Computed values

Hf<sub>3</sub>Nb<sub>3</sub>Al<sub>2</sub>C<sub>4</sub> (space group P-3m1) (+1.5% uniaxial strain along [0001], other dimensions held) was studied in revPBE, where its density of states within about 0.4 eV of the Fermi level equals 0.316 states/eV per atom.

Ag5CuSn2 (space group Pm) (-2% uniaxial strain along [010]) was studied in GGA-PBEsol, where its density of states within about 0.4 eV of the Fermi level equals 0.257 states/eV per atom, its energy relative to the unstrained cell equals 2.066 meV/atom and its uniaxial stress, positive in tension equals -2.037 GPa.

Rb<sub>4</sub>Au<sub>7</sub>Sn<sub>2</sub> (space group R-3m) (+2.25% biaxial strain in the (11-20) plane) was studied in WC, where its density of states within about 0.4 eV of the Fermi level equals 0.228 states/eV per atom, its energy relative to the unstrained cell equals 3.562 meV/atom and its mean in-plane stress, positive in tension equals 0.908 GPa.

Ge<sub>2</sub>InGa<sub>3</sub>S<sub>8</sub> (space group C222) (on the lattice of Ge2BiGa3S8) was studied in GGA-PBEsol, where its density of states within about 0.4 eV of the Fermi level equals 0.271 states/eV per atom.